Computed values

AuAgF₆ (space group P312), neutral Cu in an interstitial position, supercell of 24 atoms | HSE | theoretical HOMO-LUMO gap 0.298 eV | total spin moment ms of the cell 1 μB | largest atomic spin magnetic moment 0.792 μB
Pb₃SnO₆ (space group R3̄), As incorporated on the Sn sublattice, sublattice concentration 1/4 | GGA-PBEsol (remark: doubtful) | substitution energy 1.4 eV
Mg₂Si (magnesium silicide) (space group P6̄2m), (101̄0) surface, 6.1 Å slab | r²SCAN | E_surf 1.0 J/m²
Fe₃Co₈Ga₅ (space group R3̄m), neutral Ga-on-Fe antisite defect (site 1 of 2), supercell of 48 atoms | r²SCAN | average nearest-neighbor outward relaxation at the defect site 0.018 Å | max. displacement of host atoms 0.023 Å
GeGa₂Te₄ (space group I4̄) | PET-MAD-S 1.6 (machine-learned potential) | formation energy from the elements -0.2 eV per atom
V₂CoNiSi₂ (space group R3̄m) | PET-OMat-S (machine-learned potential) (remark: doubtful: it relaxed to a cell whose proportions differ from the given one's by over 8%) | bulk modulus B 163 GPa
Y₂Ir₄CuP₃ (space group P4̄m2), C incorporated on the P sublattice (4-fold site), sublattice concentration 1/12 | GGA-PBEsol | substitution energy 3.1 eV
Al₂BAs₃ (space group I4̄m2), (100) surface, 3.8 Å slab | N12-SX | theoretical lowest direct bandgap 1.964 eV
KAt (potassium astatide) (space group Fm3̄m), neutral At vacancy, supercell of 32 atoms | LDA (remark: doubtful: the moment doesn't fit the electron count, so bands are partly filled on this k-mesh) | total spin moment ms of the cell 0.750 μB | largest atomic spin magnetic moment 0.005 μB
cubic cadmium sulfide (space group F4̄3m), Ni incorporated on the Cd sublattice, sublattice concentration 1/16 | GGA-PBEsol | total spin moment ms of the cell 2 μB | largest atomic spin magnetic moment 1.181 μB
NiCuZnAl (space group F4̄3m), (110) surface, 4.1 Å slab | r²SCAN | mean density of states in a window of roughly ±0.2 eV centred on EF 0.556 states/eV per atom
Sm3YRh4 (space group Im-3m) | PET-OMat-S (machine-learned potential) | transverse acoustic velocity vT in polycrystalline form 1.874 km/s | Debye temperature from elastic wave velocities 226.8 K
GeSiC (space group I4₁md), (100) surface, 10.0 Å slab | vdW-DF2 | work function φ 4.9 eV
Pb4SnS4Se (space group C2), In substituting for Sn, 1 in 5 | r²SCAN (remark: doubtful: the cells may differ in a second way, such as a distortion that only some of them made, so their differences needn't come from the stated change) | relative variation of the volume per atom 0.013 %
ZrSn₃SSe₇ (space group P1), neutral Se-on-Sn antisite defect (site 1 of 3), 24-atom simulation cell, with respect to the elemental phases | LDA (remark: doubtful: it includes the strain energy of another functional's geometry) | ΔEf 1.6 eV
Sr₂HfTe₄ (space group Pbam), neutral O in an interstitial position, supercell of 28 atoms | r2SCANh | theoretical largest gap near EF 1.377 eV | theoretical HOMO-LUMO gap 1.377 eV
PdGeSe₄ (space group P1̄), Ga incorporated on the Ge sublattice, sublattice concentration 1/6 | rVV10 | mean density of states in a window of roughly ±0.4 eV centred on EF 0.434 states/eV per atom
MoRu₄Co (space group P6̄m2), (112̄0) surface, 4.0 Å slab | r²SCAN | theoretical energy gap 0.0 eV
InAl₂C (space group P6₃/mmc) | HISS | theoretical energy gap 0.0 eV
Cu₂Al₃ (space group P3̄m1) | vdW-DF-cx | mean density of states in a window of roughly ±0.4 eV centred on EF 0.272 states/eV per atom
ScTiHf₂Pd₁₂ (space group I4/mmm) | GGA-PBEsol | mean density of states in a window of roughly ±0.4 eV centred on EF 0.182 states/eV per atom | energy relative to the composition-weighted average of ScHfPd₆ and TiHfPd₆ in their P4/mmm forms -12.45 meV per atom
Ga₃AlP₃Sb (space group Pmm2), neutral Al-on-Sb antisite defect, supercell of 32 atoms | r²SCAN | average nearest-neighbor outward relaxation at the defect site -0.090 Å | max. displacement of host atoms 0.211 Å
kesterite Cu₂ZnGeTe₄, Pd incorporated on the Cu sublattice (site 2 of 2), sublattice concentration 1/8 | r²SCAN | substitution energy 0.2 eV
TaFe₂Al (space group P4/mmm), Pb incorporated on the Al sublattice, sublattice concentration 1/8 | HSE | theoretical HOMO-LUMO gap 0.000 eV
Ga₂AlP₃ (space group P3m1), neutral Ga-on-P antisite defect (site 1 of 6), supercell of 36 atoms | LDA (remark: doubtful) | theoretical largest gap near EF 0.432 eV
CsVSe₂ (space group C2/c), (100) surface, 10.5 Å slab | HSE | largest atomic spin magnetic moment 2.030 μB
Sc₂Rh₄ZnAgB (space group I4mm) | HISS | volume per atom 14 Å^3/atom
BaAg2GaSn (space group P4/nmm), (100) surface, 9.5 Å film | HSE | theoretical energy gap 0.0 eV
BaLa₂O₄ (space group Fd3̄m), Rb incorporated on the Ba sublattice, sublattice concentration 1/4 | vdW-DF-cx (remark: doubtful: it includes the strain energy of another functional's geometry) | substitution energy 4.4 eV
IrCo2 (space group C2/m), (001) surface, 11.6 Å film | GAM (remark: doubtful) | work function φ 4.9 eV
Mg₂SeTe (space group I4̄2d) | optB86b-vdW (remark: doubtful: it includes the strain energy of another functional's geometry) | formation energy from the elements -1.1 eV per atom
BaNi₂Ge (space group P6₃/mmc) | BEEF-vdW | mean density of states in a window of roughly ±0.2 eV centred on EF 0.810 states/eV per atom